DFT results

[GGA-PBE] thiospinel tricobalt tetrasulfide, ε = +1.6% along [001], all other strain components zero: DOS within ~0.4 eV of EF = 0.684 states/eV per atom, energy relative to the unstrained structure = 2.070 meV/atom, uniaxial tensile stress (negative in compression) = 3.153 GPa
[DFT-LDA] HfTa2Nb2N5 in I4/mmm, I4mm configuration, 0% heteroatomic pairs: DOS within ~0.4 eV of EF = 0.354 states/eV per atom
[GGA-PBEsol] LuVAg in Fmm2, in the unit cell of LuVCd: DOS within ~0.4 eV of EF = 0.982 states/eV per atom, largest on-site spin moment = 2.459 Bohr magnetons
[r²SCAN] WMo2N3 in P-6m2: DOS within ~0.4 eV of EF = 0.440 states/eV per atom
[GGA-PBEsol] vanadium dioxide(B) in C2/m, strained +1.8% in shear between [010] and [001]: DOS within ~0.4 eV of EF = 0.430 states/eV per atom, near-EF spin polarization = 82.17 %, largest on-site spin moment = 0.792 Bohr magnetons, energy relative to the unstrained structure = 0.734 meV/atom, shearing stress = 1.178 GPa
[r²SCAN] CrSb (chromium antimonide) in P63/mmc, initialized in the wurtzite phase: DOS within ~0.4 eV of EF = 0.436 states/eV per atom, near-EF spin polarization = 60.25 %, largest on-site spin moment = 3.460 Bohr magnetons; vs experiment: CrSb (B8_1 (NiAs type), P63/mmc): ordered moment = 2.7 μB (for Cr, given as 2S, below Neel point, neutron diffraction)
[GGA-PBEsol] NbSiC2 in P3m1: DOS within ~0.4 eV of EF = 0.220 states/eV per atom
[r²SCAN] WMo3N4 in P3m1, P3m1 order with 12% unlike pairs: DOS within ~0.4 eV of EF = 0.371 states/eV per atom, energy relative to the ordered P-6m2 structure = -25.21 meV/atom
[GGA-PBEsol] HfTa3O8 in P4/mmm (remark: doubtful): DOS within ~0.4 eV of EF = 0.740 states/eV per atom
[GGA-PBEsol] HfNbN2 in P-1: DOS within ~0.4 eV of EF = 0.272 states/eV per atom
[DFT-LDA] Al2NCl in P3m1 (remark: doubtful): DOS within ~0.4 eV of EF = 0.099 states/eV per atom
[GGA-PBE] In3Sb3P4As2 in Cm: DOS within ~0.4 eV of EF = 0.215 states/eV per atom